Computed values

1. Ti$_{3}$Ni$_{5}$ (P4/mmm, #123): DFT (r2SCAN) net moment 0.00 μB per atom
2. Zn$_{2}$TeO$_{5}$ (C2/c, #15): HSE06+D3 net moment 0.00 μB per atom
3. cuprite Cu$_{2}$O: r²SCAN+rVV10 net moment 0.00 μB per atom
4. Ca$_{2}$Pt$_{2}$Ga (C2/c, #15): r²SCAN+rVV10 net moment 0.00 μB per atom
5. ZnSO$_{4}$ (F-43m, #216): hybrid DFT (HSE06) net moment 0.00 μB per atom
6. alpha-anhydrous cadmium sulfate (Pmn2₁, #31): r²SCAN+rVV10 net moment 0.00 μB per atom
7. Li2MnI6 (R-3): r²SCAN+rVV10 net moment 0.33 μB per atom
8. Cu$_{2}$ZnSnTe$_{3}$Se (P1, #1): DFT (r2SCAN) net moment 0.00 μB per atom
9. GaTi$_{15}$O$_{32}$ (P-4m2, #115): r²SCANh net moment 0.02 μB per atom
10. Sr6Nb7O21 (R-3): DFT (r2SCAN) net moment 0.00 μB per atom
11. SrCo$_{4}$O$_{8}$ (R-3m, #166): DFT (r2SCAN) (remark: the magnetic order is undecided) net moment 0.15 μB per atom
12. Pt$_{2}$SnSi$_{2}$ (P6$_{3}$/mmc, #194): DFT (r2SCAN) net moment 0.00 μB per atom
13. BaCrN$_{2}$ (Cmce, #64): DFT (r2SCAN) net moment 0.00 μB per atom
14. Fe$_{14}$InSn (P4/mmm, #123): DFT (r2SCAN) net moment 2.38 μB per atom
15. LaGdN2 (R-3m): r²SCAN+rVV10 (remark: the magnetic order is undecided) net moment 1.75 μB per atom
16. ZnTiN2 (P63/mmc): DFT (r2SCAN) net moment 0.00 μB per atom
17. ZrNF (R-3m): DFT (r2SCAN) net moment 0.00 μB per atom
18. CaCuSi$_{3}$ (Cmmm, #65): DFT (r2SCAN) net moment 0.00 μB per atom
19. NbPd$_{2}$Te$_{3}$ (P2$_{1}$/m, #11): vdW-DF-cx net moment 0.00 μB per atom
20. Ag16InB15Se32 (I-4): r²SCANh net moment 0.00 μB per atom
21. Pr$_{12}$Ni$_{6}$Bi (Im-3, #204): r²SCAN+rVV10 (remark: 4f moments left out) net moment 0.00 μB per atom
22. YMg$_{2}$O$_{3}$ (Immm, #71): DFT (r2SCAN) net moment 0.00 μB per atom
23. Na$_{2}$SrI$_{4}$ (Cmmm, #65): r²SCAN+rVV10 net moment 0.00 μB per atom
24. anti-bixbyite Zn$_{3}$N$_{2}$: hybrid DFT (HSE06) net moment 0.00 μB per atom
25. SnSiTe$_{3}$ (P-31m, #162): r²SCAN+rVV10 net moment 0.00 μB per atom
26. TlPrS$_{2}$ (R-3m, #166): DFT (r2SCAN) (remark: 4f moments left out) net moment 0.00 μB per atom
27. YSc$_{3}$O$_{6}$ (Ia-3, #206): r²SCAN+rVV10 net moment 0.00 μB per atom
28. CuInGeS$_{4}$ (I-4, #82): DFT (r2SCAN) net moment 0.00 μB per atom
29. Hf2ZrGeO8 (I-42m): hybrid DFT (HSE06) net moment 0.00 μB per atom
30. Zn$_{2}$TeSe (R3m, #160): HSE06+D3 net moment 0.00 μB per atom
31. Ca$_{5}$Ta$_{4}$O$_{15}$ (P-3c1, #165): DFT (r2SCAN) net moment 0.00 μB per atom
32. Fe$_{4}$Ti$_{2}$O$_{9}$ (P-1, #2): r²SCAN+U net moment 0.00 μB per atom